Compound & Space group & Case & Theory & Remark & Result \\
\hline
LuCuO2 & P6_3/mmc & Lu-site Sr, 1 in every 8 substituted & HSE06 & doubtful: a hybrid seldom loses a moment, so this one has probably kept a false state from its start & calculated maximum bandgap in the neighbourhood of the Fermi energy 3.462 eV; calculated gap between the highest occupied and lowest unoccupied levels 0.000 eV; total magnetization of the cell 0.000 μB; highest spin moment of any atom 0.000 μB \\
Co2P2O7 & C2/m & - & HSE06 & - & calculated maximum bandgap in the neighbourhood of the Fermi energy 4.438 eV; calculated gap between the highest occupied and lowest unoccupied levels 4.438 eV; highest spin moment of any atom 2.727 μB \\